DFT results

CFO(ads) → CF(ads) + O(ads) on the Ru(0001) surface by RPBE//rev-vdW-DF2 (remark: not checked against measurements) -> reaction energy (each species adsorbed separately) -0.73 eV